Computed values

Task: estimate the r2SCAN shifted to the HSE06 gap result for LuYO3 (space group Pnma).
Answer: refractive index in the long-wavelength limit 1.97, ε_∞ 3.89, refractive index at 589 nm 2.00, static electronic birefringence 0.049, optical anisotropy Δn (589 nm) 0.052 and reciprocal dispersive power 46

Q: What does r²SCAN give for Y2AgAl3 (space group Cm)?
A: The ħω_p is 3.31 eV, the rms band velocity at the Fermi level is 4.47 ×10⁵ m/s, the ρ_0λ product is 21.2 ×10⁻¹⁶ Ω m², the ħω_p,min is 2.98 eV, the maximum plasma energy ħω_p is 3.67 eV and the ρλ along the most favorable axis is 17.3 ×10⁻¹⁶ Ω m².

Task: estimate the r2SCAN+rVV10 result for Rb3Bi2UTe6 (space group C2/m).
Answer: formation energy from the elements -0.9 eV atom⁻¹

Task: estimate the r2SCAN+U+rVV10 result for Tl2NiCl2F2 (space group C2/m).
Answer: shortest Ni–F distance 1.97 Å, shortest Ni–Cl distance 2.45 Å and shortest Tl–F distance 2.57 Å